Calculated properties

According to ωB97X-D3(BJ), gaseous TiCp2Cl2⁻ (doublet, anion of: dichlorobis(cyclopentadienyl)titanium) has a zero-point energy of 4.703 eV.
According to ωB97X-D3(BJ), gaseous TaF3(OH) (name: trifluoro(hydroxo)tantalum) has a zero-point energy of 0.521 eV, a lowest harmonic vibrational wavenumber of 142 cm⁻¹ and a highest harmonic vibrational frequency of 3976 cm⁻¹.
According to ωB97X-D3(BJ), gaseous AsF4⁻ (singlet, anion of: arsenic tetrafluoride) has a zero-point energy of 0.219 eV, a lowest harmonic vibrational wavenumber of 155 cm⁻¹ and a highest harmonic vibrational frequency of 668 cm⁻¹.
According to ωB97X-D3(BJ), gaseous Pt(cod)⁻ (doublet, anion of: (1,5-cyclooctadiene)platinum) has a zero-point energy of 4.947 eV.